hexagonal ordered LaAs0.5Sb0.5 (P6_3/mmc, No. 194), neutral La vacancy defect, 32 atoms per supercell, pure elements as reference | r2SCAN meta-GGA | ΔE_f 6.13 eV
monoclinic Rh-Co-Pt compound RhCo4Pt3 (C2/m, No. 12) | MACE-MPA-0 (machine-learned potential) | average volume per atom 13.5 A^3/atom
monoclinic strontium osmium oxide (SrOsO3) (C2/m, No. 12) | r2SCAN meta-GGA | average volume per atom 15.3 A^3/atom
hexagonal Zr-Co-Sn compound Zr6CoSn2 (P-62m, No. 189), Hf-for-Zr substitution (13-fold site), 1 out of 18 | GGA-PBEsol | mean density of states in a window of roughly ±0.4 eV centred on E_F 1.033 states/eV per atom
Ge4Si3 (I-4m2), neutral Si vacancy (site 3 of 3), 28-atom cell | r2SCAN meta-GGA | average outward displacement of the defect's nearest neighbors -0.049 Å | largest displacement magnitude among host-lattice atoms 0.067 Å
TaMo4N5 (Amm2), neutral N vacancy (site 2 of 5), 50-atom cell | HSE06 hybrid DFT | mean density of states in a window of roughly ±0.4 eV centred on E_F 0.389 states/eV per atom
monoclinic manganese iron sulfide (MnFeS3) (P2_1/m, No. 11), (010) surface plane, 11.3 Å slab | HSE06 hybrid DFT (remark: doubtful) | electron work function 5.44 eV
(11-20) rhombohedral Si4C surface (R-3m, No. 166), 3.5 Å slab | GGA-PBEsol | γ_surf 0.85 J/m2
(11-20) hexagonal Ba-Ag-Bi compound BaAgBi surface (P-6m2, No. 187), 7.3 Å slab | r2SCAN+SOC (remark: doubtful: it includes the strain energy of another functional's geometry) | γ_surf 0.64 J/m2
Ni2PtAg5 (Cmmm) | r2SCAN meta-GGA | mean density of states in a window of roughly ±0.4 eV centred on E_F 0.938 states/eV per atom | G_VRH 37.52 GPa | Young's modulus (Voigt–Reuss–Hill average) 103.0 GPa | mixing energy relative to Pt3Ag5 and Ni3Ag5 in the Cmmm structure -11.17 meV atom⁻¹ | VRH Poisson's ratio 0.372 | longitudinal wave speed c_L in a polycrystal 3.993 km s⁻¹
Pt2Al (Pnma) | TM | mean density of states in a window of roughly ±0.4 eV centred on E_F 0.368 states/eV per atom
monoclinic As7P5Te12 (Cm, No. 8) | SevenNet-0+D3(BJ) (machine-learned potential) (remark: doubtful: it relaxed to a cell whose proportions differ from the given one's by over 8%) | enthalpy of formation 0.08 eV/atom
tetragonal Sc-Pd-Ag compound ScPdAg (I4mm, No. 107) | r2SCAN+rVV10 | mean density of states in a window of roughly ±0.2 eV centred on E_F 0.579 states/eV per atom | mean Fermi velocity ⟨v_F⟩ 4.360 10⁵ m/s
(010) monoclinic Cs2GeSeTe surface (P2_1/m, No. 11), 6.6 Å slab | r2SCAN meta-GGA | IP 3.66 eV
weberite-type MgAg2InF7, Cd-for-In substitution, 1 out of 4 | r2SCAN meta-GGA | cell spin magnetic moment 1 μ_B | maximum atom-resolved spin moment 0.315 μ_B
ThSi2-type yttrium disilicide (I4_1/amd, No. 141), Hf-for-Y substitution, 1 out of 10 | AM05 (remark: doubtful: it includes the strain energy of another functional's geometry) | substitutional energy 1.30 eV
(11-20) rhombohedral ordered Ba0.5Sr0.5Cl2 surface (R-3m, No. 166), 7.5 Å slab | r2SCAN meta-GGA | γ_surf 0.32 J/m2
InCdTiCl6 (P312), (11-20) surface, 6.6 Å film | HSE06 hybrid DFT | E_vac − E_CBM 3.45 eV
Pb3O4 (P42/mbc), Zr substituting for Pb (6-fold site), 1 in 12 | GGA-PBEsol | substitutional energy -7.12 eV
D024 TiPt3 (P63/mmc), (0001) surface, 6.7 Å film | r2SCAN meta-GGA | mean density of states in a window of roughly ±0.2 eV centred on E_F 0.651 states/eV per atom
La5YIn6 (Immm), (010) surface, 7.7 Å film | HSE06 hybrid DFT (remark: doubtful: it includes the strain energy of another functional's geometry) | γ_surf 1.03 J/m2
tetragonal Ta-Fe-Pt compound Ta4FePt (P4/mcc, No. 124), neutral Pt vacancy defect, calculated in a cell of 24 atoms | r2SCAN+rVV10 | mean density of states in a window of roughly ±0.4 eV centred on E_F 0.939 states/eV per atom
monoclinic Pt-Cu compound Pt2Cu3 (C2/m, No. 12), neutral interstitial B, Pt-rich environment, 30 atoms per supercell | MACE-MPA-0 (machine-learned potential) | ΔE_f 0.56 eV
monoclinic magnesium iridium phosphide (MgIrP) (P2_1/c, No. 14) | GGA-PBEsol | average volume per atom 15.3 A^3/atom